{"formula": "Ba2S", "sg": "#129", "xc": "HSE06", "density of states within about 0.4 eV of the Fermi energy [states/eV per atom]": 0.635}
{"formula": "Cr2Ir", "sg": "#227", "case": "neutral vacant iridium site, 24-atom host supercell", "xc": "PBEsol", "density of states within about 0.4 eV of the Fermi energy [states/eV per atom]": 0.836}
{"formula": "Ta5TiW6", "sg": "#71", "xc": "vdW-DF2", "density of states within about 0.4 eV of the Fermi energy [states/eV per atom]": 0.897}
{"formula": "MnCu4ZnAl2", "sg": "P4/mmm", "case": "Cd substituting for Al (next to 8 Cu and 4 Mn), 1 in 8", "xc": "r2SCAN", "remark": "doubtful: it relaxed to a cell whose proportions differ from the given one's by over 8%", "density of states within about 0.4 eV of the Fermi energy [states/eV per atom]": 0.292, "spin polarization ratio near the Fermi energy [%]": -15.13, "net spin magnetic moment per cell [μB]": 16.21, "largest on-site spin moment [μB]": 3.944}
{"formula": "S4Se4Sn3Zr", "sg": "#12", "case": "antimony-on-sulfur substitution (next to 3 Sn), 1 out of 8", "xc": "PBEsol", "density of states within about 0.4 eV of the Fermi energy [states/eV per atom]": 0.244}
{"formula": "AsHfMo", "sg": "#157", "case": "neutral interstitial oxygen atom, 27-atom host supercell", "xc": "BEEF-vdW", "density of states within about 0.4 eV of the Fermi energy [states/eV per atom]": 0.417}
{"formula": "Au2Mg3Zn4", "sg": "#12", "case": "lithium-on-zinc substitution (next to 2 Au, 6 Mg and 2 Zn), 1 out of 16", "xc": "HSE12s", "density of states within about 0.4 eV of the Fermi energy [states/eV per atom]": 0.265}
{"formula": "NiPtScSn", "sg": "#216", "case": "neutral nickel on the tin site, 32-atom host supercell", "xc": "PBEsol", "density of states within about 0.4 eV of the Fermi energy [states/eV per atom]": 0.617}